DFT results

BaS3O9 (P21)
functional: r2SCAN meta-GGA
atomic volume: 15.8 A^3/atom

TiNiRhGe (I-4m2)
functional: r2SCAN meta-GGA
ε″ (interband, 0.5 eV): 30
ε″ (interband, 0.75 eV): 30
ε″ (interband, 1 eV): 29
ε″ (interband, 1.25 eV): 33
ε″ (interband, 1.5 eV): 32
ε″ (interband, 2 eV): 25

Hf2Au2In (P42/mnm)
functional: r2SCAN meta-GGA
formation energy per atom: -0.52 eV/atom

Ba2MgAl2As4 (C2/m)
functional: r2SCAN meta-GGA
non-SOC r2SCAN band gap: 0.62 eV

CsRbK2V2O7 (C2/m)
functional: r2SCAN meta-GGA
mean Bader atomic volume of cesium: 32.5 Å3
mean Bader atomic volume of rubidium: 25.4 Å3
mean Bader atomic volume of potassium: 21.9 Å3
mean Bader atomic volume of vanadium: 7.7 Å3
mean Bader atomic volume of oxygen: 19.3 Å3

Ba5In2Bi5 (C2/m)
functional: r2SCAN+rVV10
remark: metallic, and in good metals electrons carry most of the heat
Pugh's ductility index (B/G): 2.13
longitudinal wave velocity: 2.66 km s⁻¹
transverse sound velocity: 1.43 km s⁻¹
average elastic wave velocity v_m: 1.60 km s⁻¹
characteristic Debye temperature Θ: 140 K
minimum lattice thermal conductivity κ_min: 0.27 W/m-K

chalcopyrite CdSiAs2
functional: r2SCAN meta-GGA
hydrostatic pressure coefficient of the energy gap: 102 meV/GPa
theoretical band-gap deformation potential dE_g/d ln V: -6.98 eV
theoretical logarithmic volume derivative of the minimum direct bandgap: -6.98 eV
modulus of hydrostatic compression: 68.4 GPa

Tl3Pu2ZrTe6 (C2/m)
functional: r2SCAN+rVV10
site-resolved magnetic moment (Pu): 5.13 μB
site-resolved magnetic moment (Zr): 0.28 μB

Sr2Ni4InGe3 (P-4m2)
functional: r2SCAN meta-GGA
ρλ product along the least favorable axis: 21.7 ×10⁻¹⁶ Ω m²

Na2MnCl6 (R-3)
functional: HSE06 hybrid DFT
theoretical bandgap: 1.96 eV

Nb2Au (P4/nmm)
functional: r2SCAN meta-GGA
mean Bader atomic volume of niobium: 16.8 Å3
mean Bader atomic volume of gold: 19.8 Å3

ordered Mg0.5Zn0.5Co2S4 (F-43m)
functional: r2SCAN + spin-orbit coupling
valence-band spin splitting Δ_v: 0.00 meV
conduction-electron spin splitting: 1 meV